Q: What does DFT (PBEsol) give for YNbSi [P4/nmm] (remark: without LO-TO splitting)?
A: The highest-frequency Γ mode without LO–TO splitting is 319 cm⁻¹.

Task: estimate the mBEEF result for LaScSe2 [R3m].
Answer: electronic DOS in a window of about ±0.2 eV centered on the Fermi energy 0.379 states/eV per atom and average v_F 3.005 10⁵ m/s